{"formula": "NaCl-type ScSe", "case": "-1% equibiaxial strain in (001)", "xc": "MS1", "calculated E_gap [eV]": 0.0}